| crystal | space group | system | functional | remark | result |
|---|---|---|---|---|---|
| CuAu-I ordered InGaAs<sub>2</sub> | P-4m2 | arsenic–gallium divacancy (VAs–VGa), ordered alloy, ground-state structure in each charge state | r2SCAN | not checked against measurements | E(0/-2) - E<sub>VBM</sub> 0.16 eV; pressure coefficient of the (0/-2) transition level relative to the valence band maximum -94 meV/GPa; ∂(E<sub>CBM</sub> − ε(0/-2))/∂P 190 meV/GPa |
| alpha-Ga2O3 | R-3c | W on Ga's site | DD-RSH-CAM | spin-orbit coupling matters here, and is left out; less sure for a partly filled d or f shell; the host's gap may be too wide | E(+3/+2) - E<sub>VBM</sub> 3.49 eV; E<sub>CBM</sub> - E(+3/+2) 2.41 eV; E(+2/+1) - E<sub>VBM</sub> 4.10 eV; E<sub>CBM</sub> - E(+2/+1) 1.81 eV; E(+1/0) - E<sub>VBM</sub> 4.92 eV; E<sub>CBM</sub> - E(+1/0) 0.98 eV |
| C-type Sc<sub>2</sub>O<sub>3</sub> | - | substitutional tungsten impurity at the scandium site (WSc), substitutional site 8a, coordination number 6 with O ligands, mean bond length at the site 2.12 Å | G0W0@r2SCAN + r2SCAN relaxation energies | spin-orbit coupling matters here, and is left out; less sure for a partly filled d or f shell; the host's gap may be too narrow; not converged with the cell's size; not checked against measurements | E(+3/+2) - E<sub>VBM</sub> 2.75 eV |
| beta-Si3N4 | P63/m | P on Si's site next to interstitial O, in its lowest form at each charge | r2SCAN | the pair may not be bound; not checked against measurements | E(+1/0) - E<sub>VBM</sub> 0.43 eV; pressure coefficient of the (+1/0) transition level relative to the valence band maximum -8 meV/GPa; ∂(E<sub>CBM</sub> − ε(+1/0))/∂P 22 meV/GPa |